(101̄1)-oriented Ba₇Al₁₀ surface in R3̄m, Al termination above Al, Ba and 2 Al and, on the other side, Ba termination above Al; DFT-r2SCAN; surface energy averaged over both terminations: 0.68 J m⁻²; azimuthally averaged mean surface stress (tensile > 0): 0.6 N/m
Cu2Ga2Te3Se in C2, (110) surface, ending in Se over Ga and, on the other side, ending in Cu over Te and Cu; r2SCAN+rVV10; surface energy averaged over both terminations: 0.57 J m⁻²; azimuthally averaged mean surface stress (tensile > 0): 0.1 N/m
(1 0 3)-oriented Sr₂Fe₂OSe₂F₂ surface in I4/mmm, FeO termination above Se and, on the other side, Se termination above F; DFT-r2SCAN; surface energy averaged over both terminations: 0.66 J m⁻²; E − E_VBM of occupied surface states: 0.25 eV; azimuthally averaged mean surface stress (tensile > 0): 0.9 N/m
(101̄0)-oriented SrNi₂Ge surface in P6₃/mmc, SrNi₂ termination above SrNi₂ and, on the other side, 2 Ge termination above SrNi₂; DFT-r2SCAN; surface energy averaged over both terminations: 1.41 J m⁻²; azimuthally averaged mean surface stress (tensile > 0): 0.0 N/m
MnAlCrO4 in Imma, (001) surface, ending in half a plane of Mn over 2 O and 2 Cr and, on the other side, ending in half a plane of Mn over 2 O and 2 Al; r2SCAN+U; surface energy averaged over both terminations: 1.50 J m⁻²; E − E_VBM of occupied surface states: 0.88 eV; empty surface state depth below EC: 0.70 eV; azimuthally averaged mean surface stress (tensile > 0): 0.6 N/m
(0 0 1)-oriented Sc₂ZrZnN surface in P4/mmm, ZrZn termination above Sc₂N and, on the other side, Sc₂N termination above ZrZn; DFT-r2SCAN; surface energy averaged over both terminations: 1.67 J m⁻²; azimuthally averaged mean surface stress (tensile > 0): 1.8 N/m
(0 0 1)-oriented Sr₂YRh₄Sn₃ surface in P4̄m2, a half-occupied layer of Sr termination above Sn and, on the other side, a half-occupied layer of Sr termination above Rh; DFT-r2SCAN; surface energy averaged over both terminations: 0.98 J m⁻²; azimuthally averaged mean surface stress (tensile > 0): 0.4 N/m
Mg3HgSe4 in P-43m, (100) surface, ending in Mg (out of MgHg) over 2 Se and, on the other side, ending in Hg (out of MgHg) over 2 Se; r2SCAN+rVV10; surface energy averaged over both terminations: 0.61 J m⁻²; azimuthally averaged mean surface stress (tensile > 0): -0.2 N/m
(112̄0)-oriented ZrIr₃B₄ surface in P6₃/m, a half-occupied layer of B termination above a half-occupied layer of Ir and Ir and, on the other side, B termination above a half-occupied layer of Ir, a half-occupied layer of B and 2 Ir; DFT-r2SCAN; surface energy averaged over both terminations: 2.40 J m⁻²; azimuthally averaged mean surface stress (tensile > 0): 3.2 N/m
Zr6Rh7Al16 in Fm-3m, (100) surface, ending in 4 Al over Zr and, on the other side, ending in 4 Al over Zr4Rh3; DFT-r2SCAN; surface energy averaged over both terminations: 2.03 J m⁻²; azimuthally averaged mean surface stress (tensile > 0): 1.0 N/m
(1 0 1)-oriented tetragonal Fe₃B surface in I4̄, 2 Fe termination above FeB and, on the other side, B termination above Fe; DFT-r2SCAN; surface energy averaged over both terminations: 2.61 J m⁻²; azimuthally averaged mean surface stress (tensile > 0): 2.6 N/m
(1 1 0)-oriented MnPt₅ surface in C2/m, a half-occupied layer of Pt termination above Mn and, on the other side, a half-occupied layer of Pt termination above Pt, Pt, Pt and Pt; DFT-r2SCAN; surface energy averaged over both terminations: 2.01 J m⁻²; azimuthally averaged mean surface stress (tensile > 0): 2.2 N/m